First-principles data

With PET-OMat-S (machine-learned potential), we obtain for Gd substituting for Ti in B2 TiRu (Pm-3m) (1 in 16) an energy of substitution of 2.19 eV.
Calculations on a (010) film of Fe2Zr3Si4 (about 8 Å thick (on the ordered crystal's own axes), with Mn for the outermost Fe) with HISS yield a DOS within ~0.2 eV of E_F of 0.319 states/eV per atom, a near-E_F spin polarization of 2.65 % and a largest atomic spin magnetic moment of 4.054 Bohr magnetons.
With r²SCAN, we obtain for a neutral missing Pd atom in Pd4YMg3 (P4/mmm) (32-atom simulation cell, with respect to the elemental phases) a defect formation energy of 1.61 eV.
With PBEsol, we obtain for neutral Cu on the Pt site in AlCu2Pt (P4/mmm) (32-atom simulation cell, with respect to the elemental phases) a defect formation energy of 1.33 eV.
With r²SCAN, we obtain for substitutional W on the Ta site in Co2Ta (Fd-3m) (substitution level 1/8) a DOS within ~0.4 eV of E_F of 0.984 states/eV per atom, a near-E_F spin polarization of -2.52 % and a largest atomic spin magnetic moment of 1.564 Bohr magnetons.
Calculations on Y8As4P3S (R-3m) with PBEsol yield a DOS within ~0.4 eV of E_F of 0.175 states/eV per atom.
Calculations on La5Ir2Sn (Fmmm) with MGGAC yield a DOS within ~0.4 eV of E_F of 0.937 states/eV per atom.
With r²SCAN, we obtain for Rb2KCu3P2 (R-3m) a K_0 of 27 GPa.
Calculations on a neutral missing As atom (site 2 of 3) in NiCu3Sr2As4 (P-4m2) (30-atom simulation cell, with respect to the elemental phases) with r²SCAN yield a defect formation energy of 0.58 eV.
With HSE06, we obtain for the (001) surface of Ti5CN4 (I4/mmm) (10.6-Å-thick slab) an electron work function of 2.54 eV.
With HSE06, we obtain for a neutral P vacancy (site 3 of 3) in Ga6P3As2Sb (Pmm2) (24-atom cell) a calculated HOMO-LUMO gap of 0.000 eV.
Calculations on a neutral missing K atom in K3TeH (Pm-3m) (40-atom simulation cell, with respect to the elemental phases) with r²SCAN yield a defect formation energy of 2.71 eV.